DFT results

We ran one-shot HSE06 on r2SCAN+rVV10 orbitals and geometries on an unsupported (001) nanosheet comprising 6 cationic layers of orthorhombic Pca21-Hf0.5Zr0.5O2 (polar axis c, Hf and Zr in alternate planes, 1×2 cell, with 2 × (OH⁻ added on the positive face and H⁺ added on the negative face), doped with 1 Ce for Hf per 53 Å² cell, dopants in the middle layers) (remark: not checked against measurements) and found that its dopant solution energy per Ce atom, fluorite CeO2 consumed and monoclinic HfO2 released is 0.427 eV per Ce.